Task: estimate the r²SCAN+rVV10 result for a surface Ir atom (bonded to 9 Ir, and to Cl of the adsorbate; level with the adsorbate-free surface's top heavy atom; one of 6 alike) beside reacted PCl3 (split into ClP (on Ir) and 2 × Cl (on Ir)) on clean Ir(111) (coverage 0.98 per nm²) (remark: other products may be lower).
Answer: shortest Ir-Ir bond distance 2.62 Å, longest Ir-Ir bond distance 2.79 Å and Ir–Cl(ads) bond length 2.50 Å